LDA on r2SCAN+rVV10 geometries run on m-HfO2 (-101) slab in vacuum (P21/c, 7 cation layers), bare (remark: not checked against measurements) finished: surface energy (mean of both faces) = 1.71 J/m2, energy relative to the bulk monoclinic (P21/c) phase = 529.1 meV per cation, magnitude of the difference between its faces' vacuum levels = 0.00 eV
PBEsol on r2SCAN+rVV10 geometries run on slab model of the tetragonal ZrO2 (110) surface (P42/nmc, free-standing, 6 cation layers), indexed on a 3.6 × 3.6 × 5.2 Å cell, with 1 × (O replaced by 2 F) on each face per 26 Å² cell (remark: not checked against measurements; it may have no barrier to the lower form; only metastable) finished: surface energy (mean of both faces, relative to the crystal and free HF and H2O at 0 K) = 0.33 J/m2, energy relative to the bulk monoclinic (P21/c) phase and free HF and H2O at 0 K = 170.2 meV per cation, energy change from the bare film (per O replaced by 2 F, taking up HF and giving off H2O, negative if favorable) = -2.464 eV, magnitude of the difference between its faces' vacuum levels = 0.04 eV
LDA on r2SCAN+rVV10 geometries run on m-Hf0.5Zr0.5O2 (111) slab in vacuum (P21/c, 5 cation layers), Hf and Zr in alternate planes, with 4 H2O taken up on each face per 49 Å² cell (remark: the same calculation in r2SCAN+rVV10 missed its lab check) finished: surface energy (mean of both faces, relative to the crystal and free H2O at 0 K) = -0.52 J/m2, energy change from the bare film (per H2O taken up, negative if favorable) = -1.607 eV
LDA on r2SCAN+rVV10 geometries run on substrate-free ultrathin film of anatase-type TiO2 (parent space group I41/amd, (001) orientation, 6 cation layers), 2×2 cell, with 1 × (O replaced by 2 Cl) on each face per 57 Å² cell (remark: not checked against measurements) finished: surface energy (mean of both faces, relative to the crystal and free HCl and H2O at 0 K) = 0.79 J/m2, energy change from the bare film (per O replaced by 2 Cl, taking up HCl and giving off H2O, negative if favorable) = -1.906 eV, magnitude of the difference between its faces' vacuum levels = 0.00 eV